[DFT-r2SCAN] Sr₃B₂N₄ [Pm-3m]: vib. free energy (50 K) = 78 meV per atom, vib. free energy (100 K) = 75 meV per atom, vib. free energy (200 K) = 62 meV per atom, vib. free energy (298 K) = 41 meV per atom, vib. free energy (600 K) = -60 meV per atom, vib. free energy (1000 K) = -246 meV per atom
[r2SCAN+U] NiPt₂O₆ [P-31m]: vib. free energy (50 K) = 72 meV per atom, vib. free energy (100 K) = 71 meV per atom, vib. free energy (200 K) = 63 meV per atom, vib. free energy (298 K) = 48 meV per atom, vib. free energy (600 K) = -32 meV per atom, vib. free energy (1000 K) = -192 meV per atom
[r2SCAN+rVV10] α-V2O5 [Pmmn]: vib. free energy (50 K) = 79 meV per atom, vib. free energy (100 K) = 77 meV per atom, vib. free energy (200 K) = 69 meV per atom, vib. free energy (298 K) = 54 meV per atom, vib. free energy (600 K) = -25 meV per atom, vib. free energy (1000 K) = -184 meV per atom
[DFT-r2SCAN] olivine-type LiInGeO₄: vib. free energy (50 K) = 69 meV per atom, vib. free energy (100 K) = 67 meV per atom, vib. free energy (200 K) = 59 meV per atom, vib. free energy (298 K) = 43 meV per atom, vib. free energy (600 K) = -42 meV per atom, vib. free energy (1000 K) = -209 meV per atom
[DFT-r2SCAN] Li3Sr2TaN4 [Pnnm]: vib. free energy (50 K) = 64 meV per atom, vib. free energy (100 K) = 62 meV per atom, vib. free energy (200 K) = 52 meV per atom, vib. free energy (298 K) = 34 meV per atom, vib. free energy (600 K) = -56 meV per atom, vib. free energy (1000 K) = -232 meV per atom
[DFT-r2SCAN] EuZn₂As₂ [P-3m1]: vib. free energy (50 K) = 24 meV per atom, vib. free energy (100 K) = 19 meV per atom, vib. free energy (200 K) = -5 meV per atom, vib. free energy (298 K) = -40 meV per atom, vib. free energy (600 K) = -191 meV per atom, vib. free energy (1000 K) = -451 meV per atom
[DFT-r2SCAN] K4Ru(NO2)6 [R-3]: vib. free energy (50 K) = 87 meV per atom, vib. free energy (100 K) = 84 meV per atom, vib. free energy (200 K) = 71 meV per atom, vib. free energy (298 K) = 51 meV per atom, vib. free energy (600 K) = -45 meV per atom, vib. free energy (1000 K) = -222 meV per atom
[DFT-r2SCAN] CdZnSeS [P3m1]: vib. free energy (50 K) = 28 meV per atom, vib. free energy (100 K) = 23 meV per atom, vib. free energy (200 K) = 1 meV per atom, vib. free energy (298 K) = -33 meV per atom, vib. free energy (600 K) = -177 meV per atom, vib. free energy (1000 K) = -429 meV per atom
[r2SCAN+rVV10] PdB₂S₄O₁₆ [P-1]: vib. free energy (50 K) = 108 meV per atom, vib. free energy (100 K) = 107 meV per atom, vib. free energy (200 K) = 99 meV per atom, vib. free energy (298 K) = 87 meV per atom, vib. free energy (600 K) = 21 meV per atom, vib. free energy (1000 K) = -116 meV per atom
[DFT-r2SCAN] Y₃Si₆N₁₁ [P4bm]: vib. free energy (50 K) = 98 meV per atom, vib. free energy (100 K) = 97 meV per atom, vib. free energy (200 K) = 91 meV per atom, vib. free energy (298 K) = 80 meV per atom, vib. free energy (600 K) = 17 meV per atom, vib. free energy (1000 K) = -118 meV per atom
[r2SCAN+rVV10] monoclinic GaTe [C2/m]: vib. free energy (50 K) = 24 meV per atom, vib. free energy (100 K) = 18 meV per atom, vib. free energy (200 K) = -8 meV per atom, vib. free energy (298 K) = -45 meV per atom, vib. free energy (600 K) = -201 meV per atom, vib. free energy (1000 K) = -468 meV per atom
[DFT-r2SCAN] ZrMoGe [Pnma]: vib. free energy (50 K) = 35 meV per atom, vib. free energy (100 K) = 33 meV per atom, vib. free energy (200 K) = 18 meV per atom, vib. free energy (298 K) = -7 meV per atom, vib. free energy (600 K) = -128 meV per atom, vib. free energy (1000 K) = -347 meV per atom